When a defect pair of a substitutional aluminum impurity at the indium site and a substitutional zinc impurity at the indium site in bixbyite In2O3 (Ia-3) (charge 0, spin 1/2, on the In site with 6 O at a mean 2.18 Å and the In site with 6 O at a mean 2.19 Å, about C1 symmetry, nucleus: In with 6 O at 2.11 to 2.28 Å, 4.69 Å from the atom with the most spin) is calculated with r²SCAN on HSE06 geometries (remark: a lower, rearranged state exists; the isotropic part lacks core polarization), the A_iso(¹¹⁵In) is -49.6 MHz and the b(¹¹⁵In) (A∥ = a + 2b) is 2.60 MHz. We ran HSE06 hybrid DFT on an indium antisite on the phosphorus site in InP (charge +2, spin 1, about C3v symmetry, nucleus: In with 4 In at 2.85 to 3.34 Å, part of the defect and with the most spin) (remark: the ground state is unsure; the isotropic part lacks core polarization) and found that its A_iso(¹¹⁵In) is -284 MHz and its b(¹¹⁵In) (A∥ = a + 2b) is -83.8 MHz.